DFT results

Formula  Symmetry  Method  ΔH$_{f}$ [eV per atom]
K3AgCl4  R3m  r2SCAN+rVV10  -1.84
K2OsO2(OH)4  I4/mmm  r2SCAN+rVV10  -1.12
Sb$_{4}$AsF$_{15}$  Ama2  r2SCAN  -2.43
H$_{5}$IO$_{3}$  P2$_{1}$  r2SCAN+D4  -0.88